Computed values

| crystal | symmetry | case | method | shortest Ga-Sb distance (among the unstrained crystal's neighbours, at the highest stress) [Å] | longest Ga-Sb distance (among the unstrained crystal's neighbours, at the highest stress) [Å] |
|---|---|---|---|---|---|
| GaSb | F-43m | in compression along [110], other stresses relaxed | r²SCAN | 2.59 | 2.64 |